DFT results

compound, space group, case, theory, remark, result
TiCuAl4, "Amm2, no. 38", -, GGA-PBE, -, density of states within about 0.2 eV of the Fermi level 0.335 states/eV per atom
HfVSi, "P4/nmm, no. 129", -, r2SCAN meta-GGA, -, density of states within about 0.2 eV of the Fermi level 0.405 states/eV per atom
ZrHf2TiO8, P-1, -, HSE06 hybrid DFT, -, calculated band gap 4.0 eV
In2NP, P3m1, "(11-20) surface, 3.9 Å film", GGA-PBE, -, mean distance to the nearest neighbour 2.176 Å; distance between the film's outermost nuclei 3.032 Å; shortest distance between two atoms 2.067 Å
Pd4Co2Si3(010) surface, "Amm2, no. 38", 10.3 Å film, GGA-PBEsol, -, work function 4.9 eV
Li2RuSb2, Cmcm, "(010) surface, 21.0 Å film", DFT-LDA, -, density of states within about 0.2 eV of the Fermi level 0.420 states/eV per atom
1T-HfS2, P-3m1, -, MACE-MPA-0+D3(BJ) (machine-learned potential), -, formation energy -1.7 eV/atom
Fe6PtNi, P4/mmm, "neutral Ni-on-Pt antisite, 32-atom cell", GGA-PBEsol, -, largest shift of a host atom 0.072 Å
LaNi2B2C, "I4/mmm, no. 139", "neutral Ni on the B site (Ni_B), 30-atom cell", GGA-PBE, -, density of states within about 0.4 eV of the Fermi level 0.392 states/eV per atom
MgFeF4(010) surface, "Cmmm, no. 65", 10.3 Å film, GGA-PBEsol, -, surface energy 0.6 J/m2
PdNi(10-10) surface, "R-3m, no. 166", 6.1 Å film, DFT-LDA, -, surface energy 2.2 J/m2
WTi4C5, "R-3m, no. 166", "N at the C position (N_C) (site 3 of 3), 20% N", r2SCAN meta-GGA, -, density of states within about 0.4 eV of the Fermi level 0.289 states/eV per atom
CaPd2As2(100) surface, "I4/mmm, no. 139", 6.4 Å film, vdW-DF, -, density of states within about 0.2 eV of the Fermi level 0.395 states/eV per atom
1T-SnSSe, -, "two-dimensional crystal, 3 layers", r²SCAN+D3(BJ), doubtful, electron affinity 5.1 eV
InAl2P3, "Pmm2, no. 25", "neutral P-site vacancy (V_P) (site 4 of 4), 24-atom cell", GGA-PBEsol, doubtful, net spin moment of the cell 0.045 μB; largest spin moment on one atom 0.003 μB
KSbO3(11-20) surface, "R-3, no. 148", 5.5 Å film, r2SCAN meta-GGA, -, calculated smallest direct gap 2.958 eV